Q: What does PBEsol on HSE06 geometries give for an O vacancy (V_{O}) in ferroelectric orthorhombic HfO2 (charge -1, spin 1/2, on the O site with 4 Hf at a mean 2.18 Å, about C1 symmetry, nucleus: Hf with 6 O at 2.08 to 2.40 Å, with the most spin) (remark: hardly checked against measurements for such a metal; the electron may be partly the host's own; the orbital term is left out, and may be large; the isotropic part lacks core polarization)?
A: The ¹⁷⁷Hf Fermi contact hyperfine interaction is -0.72 MHz and the b(¹⁷⁷Hf) in A∥ = a + 2b is 4.86 MHz.